DFT results

1. the reaction MoCpN(CO)* → MoCpN* + CO* on Mo(110): r2SCAN+rVV10//rev-vdW-DF2 (remark: this method puts whole depositions too far uphill) ΔE_rxn (species adsorbed separately) 0.72 eV
2. gas-phase dissociative ionization e⁻ + SiH2(OiPr) → SiH(OiPr)⁺ + H + 2 e⁻: B2GP-PLYP-D3(BJ)//ωB97X-D3(BJ) (remark: not checked against measurements) thermochemical threshold Eth(0 K) 10.36 eV
3. zinc-blende GeSi in F-43m, no. 216, aluminum in an interstitial position (Al_{i}), ordered host, 1×10²⁰ defects per cm³ in charge state +1, excluding free-carrier scattering: PBEsol (partly with r2SCAN force constants) + T-matrix and Boltzmann transport (remark: the same calculation in r2SCAN missed its lab check on dopants that give free carriers; from a small supercell, whose images affect the defect strongly; the real, disordered material conducts heat much less well) ⟨τph-def⁻¹⟩ at 0.5 THz 0.011 ns⁻¹, ⟨τph-def⁻¹⟩ at 1 THz 0.20 ns⁻¹, ⟨τph-def⁻¹⟩ at 1.5 THz 1.6 ns⁻¹, ⟨τph-def⁻¹⟩ at 2 THz 23 ns⁻¹, ⟨τph-def⁻¹⟩ at 3 THz 57 ns⁻¹, ⟨τph-def⁻¹⟩ at 4 THz 43 ns⁻¹
4. β-Si3N4(0001) surface with 6.0 NH2 and 6.0 NH groups per nm², N atom (in C2H10HfN3; bonded to 2 C and Hf; accepting an H bond from N) of the adsorbed product of the step N-Hf(NH2)(NMe2)2* + NH3 → N-Hf(NH2)2(NMe2)* + HNMe2 (earlier: Hf(NMe2)4 binds at N-H and loses NMe2 as HNMe2, then NH3 replaces the grafted group's NMe2 with NH2, releasing HNMe2), θ = 0.67 nm⁻²: r2SCAN on r2SCAN+rVV10 geometries (remark: the product may have lower forms) N Bader charge (ground state) -1.30 e, Bader charge on N in the core-hole state, including the charge of the hole -1.20 e, extra electrons in the adsorbate's Bader volumes with the core hole relative to the ground state (overestimate of charge transfer) 0.16
5. gas-phase reaction YCl3(CO) → YCl3 + CO: a collision-limit estimate on ωB97M(2)//PBE0-D3(BJ) (remark: not checked against measurements) log10(k∞,max/s⁻¹) at 200 °C 10.0, log10(k∞,max/s⁻¹) at 300 °C 11.2, log10(k∞,max/s⁻¹) at 400 °C 12.0
6. a-InGaZnO (In:Ga:Zn = 2:1:2), Ga atom (neighbours O at 1.79, 1.86, 1.91 and 1.93 Å; nearest metal Zn at 2.88 Å; 3.27 Å from the defect) at interstitial H (charge 0; as H on metal; nearest metals Zn at 1.7 Å, Zn at 2.0 Å, In at 3.1 Å, Ga at 3.1 Å and Zn at 3.3 Å): HSE06 on r2SCAN geometries (remark: a learned potential made the glass; the structure isn't a minimum in HSE06; this form is never the stable one in HSE06) local s spin magnetization inside the PAW sphere -0.002 electrons, α minus β p-electron population in the atom's PAW sphere -0.002 electrons, local d spin magnetization in the PAW sphere 0.001 electrons
7. Ru grown pseudomorphically on the clean TaC(100) surface: r2SCAN+rVV10 biaxial misfit strain relative to bcc (100) at equal atomic volume (tensile positive) 5.3 %
8. gas-phase oxidative addition Ru(PhEt) + SiH4 → RuH(PhEt)(SiH3), PhEt: ethylbenzene: PBE0-D3(BJ) on a saddle from the learned potential OrbMol-v2 (remark: not checked against measurements; DFT didn't confirm this saddle) electronic energy of the singlet transition state relative to the separated reactants 39.8 kJ mol⁻¹
9. CH3C(CH)CHC(CH)CH3* dissociation to CH3C(C)CHC(CH)CH3* + H* at the (10-15) surface of ruthenium: r2SCAN+rVV10//rev-vdW-DF2 (remark: the same calculation in rev-vdW-DF2 missed its lab check) activation energy (Ea) relative to the adsorbed reactant state 0.25 eV
10. free-standing (0001) film of 4 cation layers cut from layered hexagonal (P63/mmc) GaN, orientation given in the axes of a 3.3 × 3.3 × 4.7 Å cell, both faces clean: r2SCAN+rVV10 (remark: not checked against measurements) σ_surf along the 3.31 Å cell vector (tension-positive convention) 2.14 N/m, surface stress in the in-plane direction orthogonal to the 3.31 Å edge of the surface cell (positive values tensile) 2.13 N/m, magnitude of the surface shear stress along the 3.31 Å cell edge 0.01 N/m
11. amorphous Al2O3 with 7.2 F per nm², ligand transfer F* + Sn(acac)2 → acac* + SnF(acac), which hands acac to a top Al atom (originally bonded to 2 O and 2 F), 1.11 nm² cell: HSE06-D3(BJ)//r2SCAN+rVV10 (remark: not checked against measurements; one patch of a glass that a learned potential made; the surface is metastable, as it has a lower form) E_ads before reaction (negative = bound) -2.23 eV, overall reaction energy, separated reactants to separated products -0.85 eV, ΔE from separated reactants to adsorbed products, prior to desorption -2.29 eV, desorption energy of the volatile product 1.44 eV, overall reaction energy for the lowest-energy surface structure found, separated reactants to separated products -0.99 eV
12. gaseous Ge(SiH3)3⁺, singlet, cation of: tris(silyl)germanium: ωB97X-D3(BJ) E_ZPE 2.049 eV
13. the reaction Al(N(CH3)2)2(CH3)* → Al(N(CH3)2)2* + CH3* on Al-terminated γ-TiAl(110): harmonic transition-state theory on optB88-vdW//rev-vdW-DF2 (remark: the same calculation in rev-vdW-DF2 missed its lab check on barriers; the saddle has no imaginary mode on a rigid slab) log10 k_fwd (s⁻¹) at 200 °C 4.9, log10 k_fwd (s⁻¹) at 300 °C 6.4, log10 k_fwd (s⁻¹) at 400 °C 7.4, base-10 logarithm of the per-site reverse rate constant in s⁻¹ at 300 °C and unit coverages 7.7, log₁₀ of the surface reaction probability per collision from the gas phase at 300 °C 0.0
14. the gas-phase dissociation LaCl3(NHMe2) → LaCl3 + HNMe2: PBE0-D3(BJ)//ωB97X-D3(BJ) (remark: not checked against measurements) bond dissociation energy (BDE) at 0 K 1.42 eV
15. w-GaN:B with B at 8.33% of cation sites, cell relaxed to zero stress, single Ga44B4N48 SQS, all units switched together via the layered hexagonal phase: r²SCAN (remark: the same calculation in r2SCAN+rVV10 missed its lab check; real films switch at far lower fields) intrinsic coercive field from the maximum slope of the switching path, forward 37.2 MV/cm, backward intrinsic coercive field (maximum-slope estimate from the switching path) 37.5 MV/cm
16. Si(100)-(2×1) slab fully F-capped at the dimers, one F per dimer atom, etch step (*Si)SiF3 + *Ge-F → *Si + *Ge + SiF4(g) (SiF4 leaving, with a neighbour's F; once the site has reacted with 2 F2; Ge in place of one of the site's Si neighbours), lateral cell area of 1.18 nm²: HSE06-D3(BJ)//r2SCAN+rVV10 with a ωB97M-V cluster correction (remark: r2SCAN+rVV10 missed its lab check on desorption) ΔE_rxn (to separated products) 0.23 eV, desorption energy of the volatile product 0.37 eV